First-principles data

At the DFT (r2SCAN) level, a (100)-oriented surface of CaRbSb (P4/nmm) (13.3 Å film) shows a valence band maximum below the vacuum level of 3.59 eV. At the hybrid DFT (HSE06) level, the (110) surface of VNbO4 (C2/m) (11.0 Å film) shows a valence band maximum below the vacuum level of 6.17 eV. At the DFT (r2SCAN) level, a (100)-oriented surface of SrBaSi (Pnma) (12.6 Å film) shows a valence band maximum below the vacuum level of 1.79 eV. At the hybrid DFT (HSE06) level, a (010)-oriented surface of CuPbF4 (C2/m) (11.5 Å film) (remark: doubtful: the cells may differ in a second way, such as a distortion that only some of them made, so their differences needn't come from the stated change) shows a valence band maximum below the vacuum level of 8.66 eV. According to vdW-DF3-opt1, a (101)-oriented surface of BiBaS2F (P4/nmm) (11.8 Å film) has a valence band maximum below the vacuum level of 4.20 eV. According to hybrid DFT (HSE06), neutral V_Cl in a sheet of Pb2CaO2Cl2 (35-atom cell) (remark: doubtful) has a valence band maximum below the vacuum level of 4.04 eV. According to DFT (r2SCAN), a (101) thin film of CaCl2 (about 14 Å thick, with Br for the outermost Cl) has a valence band maximum below the vacuum level of 7.21 eV. At the PBEsol+D4 level, a (11-20)-oriented surface of Mg2SeTe (R-3m) (10.0 Å film) shows a valence band maximum below the vacuum level of 4.63 eV. According to DFT-PBEsol, a (11-20)-oriented surface of CrCdTlCl6 (P312) (9.7 Å film) has a valence band maximum below the vacuum level of 6.33 eV. At the HISS level, the (100) surface of Al3AsSb2 (I-4m2) (8.5 Å film) shows a valence band maximum below the vacuum level of 5.58 eV. According to DFT-PBEsol, the (001) surface of clinopyroxene CaZnGe2O6 (C2/c) (10.5 Å film) has a valence band maximum below the vacuum level of 6.35 eV. At the hybrid DFT (HSE06) level, a (010)-oriented surface of HgK2Te2 (C2/m) (10.6 Å film) shows a valence band maximum below the vacuum level of 5.11 eV. According to r2SCAN+D3(BJ)-ATM, the (11-20) surface of In2AlNAs2 (P3m1) (7.9 Å film) has a valence band maximum below the vacuum level of 5.28 eV. At the HISS level, a (11-20)-oriented surface of Sn2SrTe3 (P-3m1) (9.0 Å film) shows a valence band maximum below the vacuum level of 4.73 eV. At the hybrid DFT (HSE06) level, a (10-11)-oriented surface of Eu2O2S (P-3m1) (11.9 Å film) shows a valence band maximum below the vacuum level of 2.36 eV. According to vdW-DF2, a two-dimensional (2D) nanosheet of SiP (R-3m) (2 layers) has a valence band maximum below the vacuum level of 5.57 eV. According to HISS, a (001)-oriented surface of AuLaS2 (Pmma) (17.3 Å film) has a valence band maximum below the vacuum level of 5.20 eV. At the mTASK level, a (100)-oriented surface of TaScO4 (Pmn2_1) (7.8 Å film) shows a valence band maximum below the vacuum level of 7.60 eV. According to DFT (r2SCAN), a (100)-oriented surface of stannite HgCu2SiTe4 (15.2 Å film) has a valence band maximum below the vacuum level of 4.87 eV. According to DFT (r2SCAN), the (100) surface of AcOBr (P4/nmm) (8.5 Å film) has a valence band maximum below the vacuum level of 5.73 eV. According to TM, a (110)-oriented surface of PtCaP (Pmc2_1) (11.5 Å film) has a valence band maximum below the vacuum level of 3.53 eV. At the hybrid DFT (HSE06) level, the (100) surface of Sc4GeO8 (C2/m) (5.0 Å film) shows a valence band maximum below the vacuum level of 7.12 eV. According to hybrid DFT (HSE06), a (010)-oriented surface of CdTe (Pnma) (9.5 Å film) has a valence band maximum below the vacuum level of 5.63 eV. When CdTe (F-43m) is measured, the ionisation energy is 5.8 eV. According to hybrid DFT (HSE06), a (010)-oriented surface of TmNaS2O8 (P2_1/m) (10.3 Å film) has a valence band maximum below the vacuum level of 8.67 eV.